melt-quenched amorphous 56.8In2O3-30.5SnO2-12.7Al2O3 (mol%) was studied in r2SCAN (remark: a learned potential made the glass), where its static relative permittivity equals 14.9.

melt-quenched amorphous As35Sb31Se21Te13 was studied in r2SCAN (remark: a learned potential made the glass), where its static relative permittivity equals 29.1.

Within r2SCAN, melt-quenched amorphous Si0.5Mg0.45B0.05O0.7N0.55 (remark: a learned potential made the glass) is found to have a static relative permittivity of 9.06.

melt-quenched amorphous 84.4ZrO2-15.6La2O3 (mol%) was studied in r2SCAN (remark: a learned potential made the glass), where its static relative permittivity equals 24.3.

Within r2SCAN, melt-quenched amorphous 57HfO2-43BaO (mol%) (remark: a learned potential made the glass) is found to have a static relative permittivity of 15.5.

Within r2SCAN, melt-quenched amorphous Si0.58B0.28Zr0.14O1.671N0.126 (remark: a learned potential made the glass) is found to have a static relative permittivity of 5.44.

Within r2SCAN, amorphous In30Sn26Mg24W20 oxide (remark: a learned potential made the glass) is found to have a static relative permittivity of 15.0.

melt-quenched amorphous Sb20In18Te52S10 was studied in r2SCAN (remark: a learned potential made the glass), where its static relative permittivity equals 28.6.